Simulation summary

crystal; symmetry; system; functional; remark; result
cubic ZrC; Fm-3m; In impurity, rich limits set by the pure elements or spontaneous vacancies, ignoring other compounds; PBEsol on r2SCAN geometries; not checked against measurements; "equilibrium Ea for interstitial diffusion from the ground-state site, Zr-rich 7.29 eV; equilibrium Ea for interstitial diffusion from the ground-state site, C-rich 7.49 eV"
hexagonal TiB2; P6/mmm; Mn impurity, rich limits set by the pure elements or spontaneous vacancies, ignoring other compounds; r²SCAN; "not checked against measurements; may not be converged with the cell's size; this route is in doubt"; "equilibrium Ea for interstitial diffusion from the ground-state site, Ti-rich 6.21 eV; equilibrium Ea for interstitial diffusion from the ground-state site, B-rich 9.57 eV"
tetragonal Ta4N5; I4/m; Nb impurity, rich limits set by the pure elements or spontaneous vacancies, ignoring other compounds; PBEsol on r2SCAN geometries; not checked against measurements; "equilibrium Ea for interstitial diffusion from the ground-state site, Ta-rich 5.66 eV; equilibrium Ea for interstitial diffusion from the ground-state site, N-rich 8.50 eV"
Ta; P42/mnm; dissolved Fe; RPBE on r2SCAN geometries; the same calculation in r2SCAN missed its lab check; activation energy for interstitial diffusion at equilibrium, referenced to the most stable site 2.72 eV
hexagonal TaN; P-62m; Mn impurity, rich limits set by the pure elements or spontaneous vacancies, ignoring other compounds; optB86b-vdW on r2SCAN geometries; "not checked against measurements; may not be converged with the cell's size; this route is in doubt"; "equilibrium Ea for interstitial diffusion from the ground-state site, Ta-rich 5.90 eV; equilibrium Ea for interstitial diffusion from the ground-state site, N-rich 8.58 eV"
cubic HfC; Fm-3m; Pd impurity, rich limits set by the pure elements or spontaneous vacancies, ignoring other compounds; r²SCAN; not checked against measurements; "equilibrium Ea for interstitial diffusion from the ground-state site, Hf-rich 6.44 eV; equilibrium Ea for interstitial diffusion from the ground-state site, C-rich 5.75 eV"
Ni2Si; Pnma; dissolved Be, rich limits set by the pure elements or spontaneous vacancies, ignoring other compounds; r²SCAN; not checked against measurements; "equilibrium Ea for interstitial diffusion from the ground-state site, Ni-rich 3.98 eV; equilibrium Ea for interstitial diffusion from the ground-state site, Si-rich 2.82 eV"
hexagonal MoC; P-6m2; Ga impurity, rich limits set by the pure elements or spontaneous vacancies, ignoring other compounds; RPBE on r2SCAN geometries; not checked against measurements; "equilibrium Ea for interstitial diffusion from the ground-state site, Mo-rich 4.22 eV; equilibrium Ea for interstitial diffusion from the ground-state site, C-rich 4.59 eV"